DFT results

Calculations on a single Hf atom on unsupported monolayer hexagonal BN with a six-atom ring hole passivated by 6 H, one per rim atom with r²SCAN+rVV10 (remark: this method missed its lab check) yield an energy relative to the free atom (at the transition state for passing through) of -0.90 eV, an energy relative to bulk Hf (at the transition state for passing through) of 5.79 eV and an energy relative to an adatom on the pristine sheet (at the transition state for passing through) of -0.03 eV.

With rev-vdW-DF2 on r²SCAN+rVV10 geometries, we obtain for Sb single atom + V_S(top) + V_S(bottom), same column, in free-standing 1H-WS2 monolayer (remark: the same calculation in r2SCAN+rVV10 missed its lab check) an energy relative to the free atom (at the transition state for passing through) of 1.82 eV and an energy relative to an adatom on the pristine sheet (at the transition state for passing through) of 2.11 eV.

Calculations on one Ta atom on a free-standing trigonal-prismatic (1H) MoS2 monolayer with two adjacent S top-bottom pairs missing with RPBE on r²SCAN+rVV10 geometries (remark: the same calculation in r2SCAN+rVV10 missed its lab check) yield an energy relative to the free atom (at the transition state for passing through) of -4.53 eV and an energy relative to an adatom on the pristine sheet (at the transition state for passing through) of -2.22 eV.

With RPBE on r²SCAN+rVV10 geometries, we obtain for Ni single atom + V_S(top) + V_S(bottom), same column, in free-standing 1H-MoS2 monolayer (remark: the same calculation in r2SCAN+rVV10 missed its lab check; the top is a crossing of two electronic states) an energy relative to the free atom (at the transition state for passing through) of -0.87 eV and an energy relative to an adatom on the pristine sheet (at the transition state for passing through) of 1.78 eV.

With r²SCAN+rVV10, we obtain for one Ca atom on free-standing pristine monolayer 1T-PtSe2 (remark: this method missed its lab check; may not be converged) an energy relative to the free atom (at the transition state for passing through) of -0.41 eV and an energy relative to bulk Ca (at the transition state for passing through) of 1.82 eV.

With HSE06+rVV10 on r²SCAN+rVV10 geometries, we obtain for one V atom on defect-free freestanding single-layer InSe (remark: the same calculation in r2SCAN+rVV10 missed its lab check; the highest hop lies on one face, not in the crossing) an energy relative to the free atom (at the transition state for passing through) of -1.24 eV.

Calculations on Nb adatom on freestanding O-doped divacancy graphene with 4 O atoms substituted at the vacancy edge with r²SCAN+rVV10 (remark: this method missed its lab check) yield an energy relative to the free atom (at the transition state for passing through) of -3.02 eV, an energy relative to bulk Nb (at the transition state for passing through) of 3.74 eV and an energy relative to an adatom on the pristine sheet (at the transition state for passing through) of -1.78 eV.

With RPBE on r²SCAN+rVV10 geometries, we obtain for W single atom + V_Te(top) + V_Te(bottom), same column, in free-standing 1H-MoTe2 monolayer (remark: the same calculation in r2SCAN+rVV10 missed its lab check; the top is a crossing of two electronic states) an energy relative to the free atom (at the transition state for passing through) of -4.55 eV and an energy relative to an adatom on the pristine sheet (at the transition state for passing through) of -3.49 eV.

Calculations on one Ti atom on defect-free freestanding single-layer InSe with RPBE on r²SCAN+rVV10 geometries (remark: the same calculation in r2SCAN+rVV10 missed its lab check; the highest hop lies on one face, not in the crossing) yield an energy relative to the free atom (at the transition state for passing through) of -1.42 eV.

Calculations on one Sc atom on defect-free freestanding single-layer GaS with HSE06+rVV10 on r²SCAN+rVV10 geometries (remark: the same calculation in r2SCAN+rVV10 missed its lab check; the highest hop lies on one face, not in the crossing) yield an energy relative to the free atom (at the transition state for passing through) of -0.83 eV.

With r²SCAN+rVV10, we obtain for one Ir atom on free-standing pristine monolayer 1T-ZrS2 (remark: this method missed its lab check; may not be converged) an energy relative to the free atom (at the transition state for passing through) of -3.23 eV and an energy relative to bulk Ir (at the transition state for passing through) of 4.36 eV.

Calculations on Ni adatom on free-standing 1T-phase PtSe2 monolayer with a single Pt monovacancy with rev-vdW-DF2 on r²SCAN+rVV10 geometries (remark: the same calculation in r2SCAN+rVV10 missed its lab check) yield an energy relative to the free atom (at the transition state for passing through) of -3.55 eV.

Calculations on one V atom on free-standing graphene with a four-atom hole (one C and its three neighbours) whose 6 rim atoms each carry one H with HSE06+rVV10 on r²SCAN+rVV10 geometries (remark: the same calculation in r2SCAN+rVV10 missed its lab check; may not be converged) yield an energy relative to the free atom (at the transition state for passing through) of -1.79 eV and an energy relative to an adatom on the pristine sheet (at the transition state for passing through) of -1.03 eV.

Calculations on Ir adatom on free-standing 1L 1H-MoS2 with a V_Mo + 3V_S defect complex of adjacent sites, cut from the upper face with rev-vdW-DF2 on r²SCAN+rVV10 geometries (remark: the same calculation in r2SCAN+rVV10 missed its lab check; the top is a crossing of two electronic states) yield an energy relative to the free atom (at the transition state for passing through) of -8.21 eV and an energy relative to an adatom on the pristine sheet (at the transition state for passing through) of -4.76 eV.

Calculations on one Rh atom on a perfect, vacancy-free 1T-ZrS2 ML sheet (freestanding) with HSE06+rVV10 on r²SCAN+rVV10 geometries (remark: the same calculation in r2SCAN+rVV10 missed its lab check; may not be converged) yield an energy relative to the free atom (at the transition state for passing through) of -1.65 eV.

Calculations on one rhodium atom on an unsupported 1T-phase HfSe2 monolayer with one selenium vacancy on the upper side with RPBE on r²SCAN+rVV10 geometries (remark: the same calculation in r2SCAN+rVV10 missed its lab check; may not be converged) yield an energy relative to the free atom (at the transition state for passing through) of -3.71 eV and an energy relative to an adatom on the pristine sheet (at the transition state for passing through) of -0.06 eV.